Calculated properties

interstitial In near the interface of amorphous SiO<sub>2</sub> on amorphous InGaZnO<sub>4</sub> (model 2), amorphous SiO<sub>2</sub> layer, 3.7 Å away from interface 2, bonded to 4 oxygen atom(s) when the charge is +3 and 1 when it is +1 by DFT-r2SCAN (remark: one site in one model; a metastable level in HSE06; includes a wider rearrangement of the stack; not converged with the cell's size; the same calculation in HSE06 missed its lab check) -> +2/+1 CTL referenced to the VBM of amorphous InGaZnO<sub>4</sub> 1.13 eV
clean Mo(110), C atom (in C2H6FSi; bonded to 3 H and Si) of reacted SiMe3F (split into C2H6FSi (on Mo) and CH3 (on Mo)), areal coverage of 0.89 per square nanometer by r2SCAN on r2SCAN+rVV10 geometries (remark: other products may be lower) -> initial-state Bader charge of C (no core hole) -0.72 e, Q<sub>Bader</sub> of C (final state, incl. core-hole charge) -1.36 e, increase in the adsorbate's Bader electron population with the core hole (an overestimate of the charge transfer) 0.63
gaseous ZnCpCl, name: chloro(cyclopentadienyl)zinc by binary-encounter-Bethe (BEB) theory on G0W0 levels//ωB97X-D3(BJ) (remark: not checked against measurements) -> 10 eV total electron ionisation (EI) cross-section 0.210 Å², 12 eV total electron ionisation (EI) cross-section 0.959 Å², 15 eV total electron ionisation (EI) cross-section 2.85 Å², 20 eV total electron ionisation (EI) cross-section 6.43 Å², 30 eV total electron ionisation (EI) cross-section 11.7 Å², 50 eV total electron ionisation (EI) cross-section 16.2 Å²
monoclinic HfO2 [P21/c], C on O's site next to Nb on Hf's site, charge 0, spin 1/2, on the O site with 4 Hf at a mean 2.20 Å, about C1 symmetry, nucleus: O with 3 Hf at 2.14 to 2.24 Å and 1 Nb at 2.23 Å, 2.53 Å from the atom with the most spin by r2SCAN on HSE06 geometries (remark: this charge is never the stable one; in a test radical the isotropic part was over 25% off the all-electron value) -> ¹⁷O isotropic hyperfine coupling constant -31.5 MHz, axial component of the ¹⁷O hyperfine tensor, (A∥ − A<sub>iso</sub>)/2 -11.1 MHz
F-covered SiO<sub>2</sub>(0001) (α-quartz, 9.7 F/nm²), etch step (*O)SiF3 + CF4(g) → *OCF3 + SiF4(g) (CF4 breaking the last Si-O back bond; once the site has reacted with 1 HF), periodic slab with a lateral area of 1.44 nm² by r2SCAN+rVV10 -> ΔZPE‡ (relative to the adsorbed state) 0.01 eV, ΔZPE (separated reactants → TS) 0.02 eV, ZPE correction to E<sub>ads</sub> (before reaction) 0.01 eV, change in zero-point energy from isolated reactants to isolated products -0.01 eV
Al(CH<sub>3</sub>CH(CH<sub>2</sub>)CH<sub>3</sub>)Cl<sub>2</sub> adsorbed at the (10-11) face of Ni<sub>2</sub>Al<sub>3</sub> with Al termination by detailed balance with unit sticking on r2SCAN+rVV10//rev-vdW-DF2 (remark: the same calculation in rev-vdW-DF2 missed its lab check on binding energies) -> lg(k<sub>des</sub>/s⁻¹) at T = 200 °C -8.9, lg(k<sub>des</sub>/s⁻¹) at T = 300 °C -4.3, lg(k<sub>des</sub>/s⁻¹) at T = 400 °C -1.0
the reaction Si3H8* → SiH3SiH2SiH2* + H* on Si-terminated TaSi2(10-12) precovered with 6.5 I per nm², 1.53 nm² cell by optB88-vdW//rev-vdW-DF2 (remark: not checked against measurements; the surface itself rearranges; an adsorbed state may be short-lived; it may split as it lands; the search may have missed a lower arrangement of the layer) -> ΔE<sub>r</sub> (each adsorbed species calculated separately) 1.05 eV
NH<sub>2</sub> adsorbed on chlorinated α-Al<sub>2</sub>O<sub>3</sub>(0001) bearing 5.1 terminal Cl and 5.1 bridging OH per nm², not dissociated, surface concentration 0.73E14 cm-2 by r2SCAN+rVV10 (remark: at best metastable, as a reacted form is lower in r2SCAN+rVV10) -> net Bader charge of the adsorbate -0.19 e, adsorption-induced vacuum level shift -0.53 eV, adsorbate magnetic moment, Hirshfeld spin analysis, magnitude 0.62 μB